Q: What does HSE give for Mn substituting for Fe in NaLa2FeO6 [R-3] (1 in 4) (remark: doubtful: the cell isn't fully relaxed)?
A: The computed widest gap near the Fermi level is 2.257 eV, the computed gap between filled and empty levels is 0.311 eV, the net spin moment of the cell is 13 μB and the largest spin moment on one atom is 2.746 μB.

Q: What does r2SCAN+rVV10 give for corundum-type In2O3 [No. 167]?
A: The computed smallest direct gap is 1.847 eV.
Measurements on In2O3 (Ia-3) find a band gap of 2.61 eV.

Task: estimate the r2SCAN+rVV10 result for a sheet of YHBrI [P-3m1] (2 layers).
Answer: hole mass (harmonic mean over directions) 1.039 m_e

Q: What does MACE-MPA-0 (machine-learned potential) give for TmFe4Si2 [P42/mnm]?
A: The volume is 13 Å³/atom.

Task: estimate the HSE result for hexagonal Zr5Pb3O (zirconium lead oxide) [No. 193].
Answer: density of states within about 0.4 eV of the Fermi level 0.443 states/eV per atom

Q: What does HSE give for a Rh_Zr^0 center in tetragonal Zr4RhGa intermetallic [No. 97] (24-atom cell)?
A: The density of states within about 0.4 eV of the Fermi level is 0.781 states/eV per atom.

Task: estimate the HSE result for the (10-10) facet of hexagonal Be2Ru intermetallic [No. 194] (11.2 Å film).
Answer: work function 4.5 eV

Q: What does PET-MAD-S 1.6 (machine-learned potential) give for tetragonal Ti2WSi2 (titanium tungsten silicide) [No. 127]?
A: The shear modulus (Hill average) is 117.4 GPa, the Young's modulus (Hill average) is 286.8 GPa, the elastic constant C11 is 361.1 GPa, the elastic constant C12 is 135.7 GPa, the elastic constant C13 is 84.74 GPa and the elastic constant C33 is 251.8 GPa.